With SevenNet-0 (machine-learned potential), we obtain for ordered BaPdTe0.75Se0.25 (Imm2, #44) an incompressibility of 54 GPa. Calculations on Nb2IrCo3 (R-3m, #166) with PET-OMat-S (machine-learned potential) yield an incompressibility of 230 GPa.